Simulation summary

DFT-r2SCAN run on Ag2InGaO4 (P-3m1) (remark: doubtful) finished: orientationally averaged effective hole mass (harmonic average) = 1.261 m_e
DFT-r2SCAN run on Ga3Al2N2As3 (R3m) finished: average DOS within approximately ±0.2 eV of the Fermi level = 0.089 states/eV per atom